Computed values

Within transition-state theory on CCSD(T)//PBE0-D3(BJ), the gas-phase reaction Ga(nPr)3 → GaH(nPr)2 + propene (remark: not checked against measurements) is found to have a log10 of the high-pressure rate constant in s⁻¹ (200 °C) of -1.7, a log10 of the high-pressure rate constant in s⁻¹ (300 °C) of 1.0 and a log10 of the high-pressure rate constant in s⁻¹ (400 °C) of 2.9.

Within transition-state theory on PBE0-D3(BJ), the gas-phase reaction SbH2(OiPr) → SbH2(OH) + propene (remark: not checked against measurements) is found to have a log10 of the high-pressure rate constant in s⁻¹ (200 °C) of -13.0, a log10 of the high-pressure rate constant in s⁻¹ (300 °C) of -8.3 and a log10 of the high-pressure rate constant in s⁻¹ (400 °C) of -5.0.

Within transition-state theory on PBE0-D3(BJ), the gas-phase reaction BiH2(NH2) → BiH + NH3 (remark: not checked against measurements; the products need a change of spin) is found to have a log10 of the high-pressure rate constant in s⁻¹ (200 °C) of -3.1, a log10 of the high-pressure rate constant in s⁻¹ (300 °C) of -0.2 and a log10 of the high-pressure rate constant in s⁻¹ (400 °C) of 1.8.

Within transition-state theory on CCSD(T)//PBE0-D3(BJ), the gas-phase reaction SbH2(NiPr2) → SbH3 + iPrN=CMe2 (remark: not checked against measurements) is found to have a log10 of the high-pressure rate constant in s⁻¹ (200 °C) of -16.0, a log10 of the high-pressure rate constant in s⁻¹ (300 °C) of -10.8 and a log10 of the high-pressure rate constant in s⁻¹ (400 °C) of -7.2.

the gas-phase reaction Hf(NMe2)3(NEt2) → HfH(NMe2)3 + EtN=CHMe was studied in transition-state theory on PBE0-D3(BJ) (remark: not checked against measurements; the saddle lies below the separated products), where its log10 of the high-pressure rate constant in s⁻¹ (200 °C) equals -5.6, its log10 of the high-pressure rate constant in s⁻¹ (300 °C) equals -2.3 and its log10 of the high-pressure rate constant in s⁻¹ (400 °C) equals 0.0.

Within transition-state theory on PBE0-D3(BJ)//ωB97M-V, the gas-phase reaction AlH2I → AlH + HI (remark: not checked against measurements; the saddle lies below the separated products) is found to have a log10 of the high-pressure rate constant in s⁻¹ (200 °C) of -13.4, a log10 of the high-pressure rate constant in s⁻¹ (300 °C) of -8.3 and a log10 of the high-pressure rate constant in s⁻¹ (400 °C) of -4.7.

Within transition-state theory on CCSD(T)//PBE0-D3(BJ), the gas-phase reaction La(iPr)3 → LaH(iPr)2 + propene (remark: not checked against measurements; the saddle lies below the separated products) is found to have a log10 of the high-pressure rate constant in s⁻¹ (200 °C) of 6.2, a log10 of the high-pressure rate constant in s⁻¹ (300 °C) of 7.5 and a log10 of the high-pressure rate constant in s⁻¹ (400 °C) of 8.4.

the gas-phase reaction SiF3(NiPr2) → SiHF3 + iPrN=CMe2 was studied in transition-state theory on CCSD(T)//PBE0-D3(BJ) (remark: not checked against measurements), where its log10 of the high-pressure rate constant in s⁻¹ (200 °C) equals -19.0, its log10 of the high-pressure rate constant in s⁻¹ (300 °C) equals -13.4 and its log10 of the high-pressure rate constant in s⁻¹ (400 °C) equals -9.4.